Simulation summary

formula; space group; method; result
Ta4WMn5; P4/mmm, tetragonal; DFT-r2SCAN; "closest W–Mn contact distance 2.59 Å; closest Ta–Mn contact distance 2.61 Å"
Ca2RuAl3; P63/mmc, hexagonal; DFT-r2SCAN; "nearest-neighbour Al–Al distance 2.65 Å; closest Ru–Al contact distance 2.67 Å; closest Ca–Al contact distance 3.15 Å"
La2YRhPd2Sn3; Amm2, orthorhombic; DFT-r2SCAN; "closest Rh–Sn contact distance 2.77 Å; closest Pd–Sn contact distance 2.87 Å; closest Y–Rh contact distance 3.02 Å; closest La–Pd contact distance 3.09 Å"
SrAgPoF; P4/nmm; DFT-r2SCAN; "closest Sr–F contact distance 2.54 Å; closest Ag–Po contact distance 2.98 Å"
Mg4Pd3In8; P-4m2, tetragonal; DFT-r2SCAN; "closest Pd–In contact distance 2.72 Å; closest Mg–Pd contact distance 2.74 Å; nearest-neighbour In–In distance 3.19 Å"
RhCu; R-3m, rhombohedral; DFT-r2SCAN; closest Rh–Cu contact distance 2.61 Å
Cs3Pb2I3Cl4; Immm, orthorhombic; r2SCAN+rVV10; "closest Pb–Cl contact distance 2.76 Å; closest Pb–I contact distance 3.14 Å; closest Cs–Cl contact distance 3.35 Å; closest Cs–I contact distance 3.88 Å"
La4PtAl; P21/m, monoclinic; DFT-r2SCAN; "closest La–Pt contact distance 2.82 Å; closest La–Al contact distance 3.21 Å"
SrZn2Ga6; P4/mmm, tetragonal; DFT-r2SCAN; "nearest-neighbour Zn–Zn distance 2.42 Å; closest Zn–Ga contact distance 2.60 Å; nearest-neighbour Ga–Ga distance 2.78 Å; closest Sr–Ga contact distance 3.41 Å"
Rh4IrPt5; P-1, triclinic; DFT-r2SCAN; "closest Rh–Pt contact distance 2.70 Å; nearest-neighbour Rh–Rh distance 2.70 Å; closest Ir–Pt contact distance 2.71 Å; nearest-neighbour Pt–Pt distance 2.73 Å"
HfCoGa2; I4mm, tetragonal; DFT-r2SCAN; "closest Co–Ga contact distance 2.41 Å; closest Hf–Co contact distance 2.64 Å; closest Hf–Ga contact distance 2.77 Å"
LaCe2Rh2Pd2Si4; Immm, orthorhombic; DFT-r2SCAN; "closest Rh–Si contact distance 2.39 Å; nearest-neighbour Si–Si distance 2.43 Å; closest Pd–Si contact distance 2.45 Å; closest Ce–Pd contact distance 3.16 Å; closest La–Si contact distance 3.19 Å"